Simulation summary

According to r²SCAN+D3(BJ), Mo1 S2 Se2 Ta1 (space group P3m1, trigonal) has a unit cell dimension a of 3.312 Å and a unit cell dimension c of 25.21 Å.

At the r²SCAN level, Bi1 Sc5 Te4 (space group Immm, orthorhombic) shows a unit cell dimension a of 4.176 Å, a length of lattice vector b of 5.916 Å and a unit cell dimension c of 20.90 Å.

At the r²SCAN level, Cu substituting for Ag in AgNO3 (space group R-3c) (1 in 6) shows a unit cell dimension a of 5.074 Å, a unit cell dimension c of 16.75 Å, an average distance from the dopant site to its 6 nearest neighbors of 2.185 Å and a change in cell volume per atom of -4.856 %.

According to r²SCAN+D3(BJ), Cd substituting for Ga in GaS (space group R-3m) (1 in 14) has a unit cell dimension a of 3.629 Å, a unit cell dimension c of 22.84 Å, an average distance from the dopant site to its 4 nearest neighbors of 2.527 Å and a change in cell volume per atom of 0.581 %.

At the r²SCAN level, V substituting for Ge in orthorhombic ZnGeN2 (space group Pna21) (1 in 8) shows a unit cell dimension a of 5.470 Å, a length of lattice vector b of 6.415 Å, a unit cell dimension c of 5.191 Å, an average distance from the dopant site to its 4 nearest neighbors of 1.882 Å and a change in cell volume per atom of 0.339 %.

According to r²SCAN, La5PSb4 (space group I4/mmm) has a unit cell dimension a of 4.583 Å and a unit cell dimension c of 32.28 Å.

At the r²SCAN level, a B atom occupying an Al lattice site (B_Al) (site 3 of 3) in Al3 Ga2 In2 N7 (space group Cm, monoclinic) (1-in-6 replacement) shows a unit cell dimension a of 23.06 Å, a length of lattice vector b of 3.201 Å, a unit cell dimension c of 4.499 Å, an average distance from the dopant site to its 4 nearest neighbors of 1.703 Å and a change in cell volume per atom of -3.160 %.

At the GGA-PBEsol level, a Ge atom occupying an As lattice site (Ge_As) (site 1 of 6) in Al1 As2 Ga1 (space group P1, triclinic) (1-in-12 replacement) shows a unit cell dimension a of 4.022 Å, a length of lattice vector b of 6.912 Å, a unit cell dimension c of 10.66 Å, an average distance from the dopant site to its 4 nearest neighbors of 2.446 Å and a change in cell volume per atom of 0.301 %.

At the r²SCAN level, Al substituting for Ti in CaTi2O4 (space group Cmcm) (1 in 12) shows a unit cell dimension a of 3.070 Å, a length of lattice vector b of 9.670 Å, a unit cell dimension c of 9.980 Å, an average distance from the dopant site to its 6 nearest neighbors of 1.951 Å and a change in cell volume per atom of -0.920 %.

According to HSE06, a Sn atom occupying a W lattice site (Sn_W) (6-fold site) in triclinic La2W2O9 (1-in-4 replacement) has a unit cell dimension a of 7.088 Å, a length of lattice vector b of 7.344 Å, a unit cell dimension c of 7.380 Å, an average distance from the dopant site to its 6 nearest neighbors of 2.047 Å and a change in cell volume per atom of 1.193 %.

As measured, K3 Nb1 O8 (I-42m) has a = 6.79, c = 7.88 Å (K3CrO8 type). At the r²SCAN level, K3 Nb1 O8 (space group I-42m, tetragonal) shows a unit cell dimension a of 6.815 Å and a unit cell dimension c of 7.752 Å.

At the r²SCAN level, ZrAuGa (space group F-43m) shows a unit cell dimension a of 6.264 Å, a ρ_calc of 9.671 g cm⁻³, a mean nearest-neighbour (NN) spacing of 2.713 Å and a minimum nearest-neighbour distance of 2.713 Å.

According to r²SCAN, a P atom occupying an O lattice site (P_O) (next to 3 Hf and 3 Zr) in Hf3 O4 Zr9 (space group R32, rhombohedral) (1-in-8 replacement) has a unit cell dimension a of 5.664 Å, a unit cell dimension c of 31.63 Å, an average distance from the dopant site to its 6 nearest neighbors of 2.474 Å and a change in cell volume per atom of 3.095 %.

At the r²SCAN level, Ca2 Ir3 V1 (space group P63/mmc, hexagonal) shows a unit cell dimension a of 5.535 Å and a unit cell dimension c of 7.918 Å.

According to r²SCAN, PtAu3In2 (space group C2/m) has a unit cell dimension a of 13.35 Å, a length of lattice vector b of 3.489 Å, a unit cell dimension c of 10.54 Å, a ρ_calc of 14.59 g cm⁻³, a mean nearest-neighbour (NN) spacing of 2.788 Å and an angle between the a and c axes of the conventional cell of 109.7 °.

At the r²SCAN level, Zr2AgSe4 (space group I41/amd) shows a unit cell dimension a of 7.919 Å and a unit cell dimension c of 11.24 Å.

According to GGA-PBEsol, Ag2HgGeTeSSe2 (space group P1) has a unit cell dimension a of 5.950 Å, a length of lattice vector b of 5.938 Å, a unit cell dimension c of 7.203 Å, a ρ_calc of 6.421 g cm⁻³, a mean nearest-neighbour (NN) spacing of 2.442 Å and a mean interatomic distance between sulfur and its 4 nearest neighbouring atoms of 2.472 Å.

According to r²SCAN, Al1 In1 P1 Sb1 (space group P3m1, trigonal) has a unit cell dimension a of 4.218 Å and a unit cell dimension c of 7.076 Å.

At the r²SCAN level, an As atom occupying a Se lattice site (As_Se) (site 2 of 6) in a sheet of Bi2 Sb1 Sc1 Se6 (1-in-24 replacement) shows a unit cell dimension a of 4.021 Å, a length of lattice vector b of 7.093 Å, a vertical height h between the lowest and highest atoms of 6.816 Å, an average distance from the dopant site to its 6 nearest neighbors of 2.929 Å and a change in the in-plane area per atom of -0.525 %.

At the r²SCAN level, Nb2V3Rh (space group P63/mmc) shows a unit cell dimension a of 5.009 Å and a unit cell dimension c of 8.350 Å.

According to r²SCAN, PdNiSn2 (space group P-3m1) has a unit cell dimension a of 4.017 Å, a unit cell dimension c of 5.304 Å, a ρ_calc of 9.017 g cm⁻³, a mean nearest-neighbour (NN) spacing of 2.622 Å and a minimum nearest-neighbour distance of 2.612 Å.

According to r²SCAN, In2 La3 (space group Immm, orthorhombic) has a unit cell dimension a of 5.324 Å, a length of lattice vector b of 7.433 Å, a unit cell dimension c of 8.144 Å, a ρ_calc of 6.661 g cm⁻³, a mean nearest-neighbour (NN) spacing of 3.137 Å and a minimum nearest-neighbour distance of 2.961 Å.

According to r²SCAN, Co1 Ru1 Zn6 (space group Pmm2, orthorhombic) has a unit cell dimension a of 4.184 Å, a length of lattice vector b of 5.206 Å, a unit cell dimension c of 4.771 Å, a ρ_calc of 8.826 g cm⁻³, a mean nearest-neighbour (NN) spacing of 2.557 Å and a mean interatomic distance between ruthenium and its 12 nearest neighbouring atoms of 2.648 Å.

According to HSE06, As1 Ga5 P2 Sb2 (space group Imm2, orthorhombic) has a unit cell dimension a of 4.085 Å, a length of lattice vector b of 4.085 Å, a unit cell dimension c of 28.90 Å, a ρ_calc of 5.021 g cm⁻³, a mean nearest-neighbour (NN) spacing of 2.469 Å and a minimum nearest-neighbour distance of 2.423 Å.

At the r²SCAN level, Ge substituting for Ga in Ti2MoGa2 (space group P4/mbm) (1 in 12) shows a unit cell dimension a of 6.762 Å, a unit cell dimension c of 3.418 Å, an average distance from the dopant site to its 9 nearest neighbors of 2.615 Å and a change in cell volume per atom of -0.161 %.

At the r²SCAN+D3(BJ) level, an As atom occupying a Te lattice site (As_Te) (site 5 of 5) in Bi2 S1 Sb2 Te5 (space group Cm, monoclinic) (1-in-15 replacement) shows a unit cell dimension a of 7.368 Å, a length of lattice vector b of 4.231 Å, a unit cell dimension c of 20.37 Å, an average distance from the dopant site to its 3 nearest neighbors of 2.743 Å and a change in cell volume per atom of -2.021 %.

At the r²SCAN level, Cr substituting for Co in C15 TiCo2 (space group Fd-3m) (25% Cr) shows a unit cell dimension a of 6.643 Å, an average distance from the dopant site to its 6 nearest neighbors of 2.305 Å and a change in cell volume per atom of 2.757 %.

At the GGA-PBEsol level, a film with its surfaces parallel to the (11-20) planes of In1 N1 Zr2 (with a thickness of about 10 Å, orientation given in the ordered crystal's own axes) shows a unit cell dimension a of 5.636 Å, a length of lattice vector b of 7.668 Å, a mean nearest-neighbour (NN) spacing of 2.395 Å and a vertical height h between the lowest and highest atoms of 8.230 Å.

At the HSE06 level, a Sn atom occupying a Si lattice site (Sn_Si) (site 1 of 7) in 21R-carborundum (with 3.57% tin) shows a unit cell dimension a of 3.091 Å, a unit cell dimension c of 53.07 Å, an average distance from the dopant site to its 4 nearest neighbors of 2.065 Å and a change in cell volume per atom of 1.705 %.

According to HSE06, Br substituting for O (6-fold site) in CsNaTiO3 (space group Cmcm) (1 in 24) has a unit cell dimension a of 6.015 Å, a length of lattice vector b of 12.68 Å, a unit cell dimension c of 5.601 Å, a mean distance between the dopant and the closest atom of 2.939 Å and a change in cell volume per atom of 11.55 %.

According to r²SCAN, a S atom occupying an As lattice site (S_As) (site 3 of 4) in Al2 As2 In1 Sb1 (space group P3m1, trigonal) (1-in-12 replacement) has a unit cell dimension a of 4.210 Å, a unit cell dimension c of 20.82 Å, an average distance from the dopant site to its 4 nearest neighbors of 2.531 Å and a change in cell volume per atom of -0.134 %.

According to r²SCAN, a Cs atom occupying a Ba lattice site (Cs_Ba) in BaCrO4 (barium chromate(VI)) (space group I41/amd, tetragonal) (1-in-6 replacement) has a unit cell dimension a of 7.948 Å, a unit cell dimension c of 6.961 Å, an average distance from the dopant site to its 8 nearest neighbors of 2.889 Å and a change in cell volume per atom of 3.149 %.